DFT results

FeCoNi2 [P4/mmm] / MS1 / theoretical band gap 0.00 eV
orthorhombic Ag5Pd5Sn2 [Pmmm, orthorhombic], superlattice with 1/1 periodicity / SevenNet-l3i5 (machine-learned potential) / volume 17.4 Å³/atom
monoclinic FeRuTa6 [C2/m, monoclinic], superlattice with 2/2 periodicity / PET-OMat-S (machine-learned potential) / shear modulus (Hill average) 65.48 GPa / Young's modulus (Hill average) 177.5 GPa / Poisson's ratio (Hill average) 0.356 / longitudinal speed of sound in a polycrystal 4.344 km/s / transverse speed of sound in a polycrystal 2.056 km/s / elastic Debye temperature 269.7 K
trigonal Cu2KNaSe2 [P-3m1, trigonal] / optB88-vdW / mean electron effective mass 0.08 m_e
ZrS2 [Fm-3m] / LDA+SOC / density of states within about 0.4 eV of the Fermi level 0.415 states/eV per atom
orthorhombic GaRbS2 [Ama2, orthorhombic] / DFT-HSE06 / formation energy -1.12 eV/atom
orthorhombic Sc2SeZn [Cmcm, orthorhombic] / DFT-r2SCAN / formation energy -1.11 eV/atom
PdTeSe [P3m1], 3 + 3 superlattice / rVV10 / density of states within about 0.4 eV of the Fermi level 0.513 states/eV per atom